Within LDA, NbSbBr (space group #187) is found to have a near-Fermi-level density of states (DOS, window half-width ≈ 0.2 eV) of 0.690 states/eV per atom.
As measured, MoB2 (phase not stated) has a Young's modulus of 569 GPa. α-MoB2 was studied in r²SCAN, where its near-Fermi-level density of states (DOS, window half-width ≈ 0.2 eV) equals 0.478 states/eV per atom, its average vF equals 6.657 10⁵ m/s, its modulus of rigidity (Hill average) equals 169.2 GPa, its Hill-averaged Young's modulus equals 430.1 GPa, its elastic constant C11 equals 618.3 GPa and its elastic constant C12 equals 132.9 GPa.
Within GGA-PBEsol, rock-salt AgF (space group #225) (remark: doubtful) is found to have a near-Fermi-level density of states (DOS, window half-width ≈ 0.2 eV) of 0.219 states/eV per atom.
Within GGA-PBEsol, tetragonal Pt2Si is found to have a near-Fermi-level density of states (DOS, window half-width ≈ 0.2 eV) of 0.249 states/eV per atom and an average vF of 10.55 10⁵ m/s.